First-principles data

Calculations on ScBi2BO6 [R3] with DFT (PBE) (remark: doubtful) yield a directionally averaged hole effective mass (harmonic mean) of 1.447 m_0.
Calculations on trigonal C$_{5}$Si [P3m1, trigonal] (+0.75% (0001) biaxial strain) with non-SCC DFTB+LJ (tight binding) yield a directionally averaged hole effective mass (harmonic mean) of 0.517 m_0, an elastic strain energy of 1.514 meV/atom and a mean in-plane normal stress in the tension-positive convention of 4.104 GPa.